Compound, Case, Theory, Remark, Ni 2p3/2 core-level shift with respect to the substrate line [eV]
uncovered (111) face of nickel, "surface Ni atom (bonded to 9 Ni, and to Cl of the adsorbate; level with the adsorbate-free surface's top heavy atom; one of 3 alike) beside the adsorbed product of the step MoO2Cl2 → MoO2Cl* + Cl*, surface coverage 1.20 nm⁻²", RPBE ΔSCF on r²SCAN+rVV10 geometries, "its lab check passed, but had no case like this; the product may have lower forms; about the mean of a spin-split line", -0.24
"NiSi(010) (clean surface, Pnma indexing, b = shortest axis)", "surface Ni atom (bonded to 5 Si, and to I of the adsorbate; 0.3 Å above the adsorbate-free surface's top heavy atom) beside intact adsorbed HI, surface coverage 0.89 nm⁻²", RPBE ΔSCF on r²SCAN+rVV10 geometries, "its lab check passed, but had no case like this; the thin slab distorts; the surface is metastable, as it has a lower form; at best metastable, as a reacted form is lower", -0.94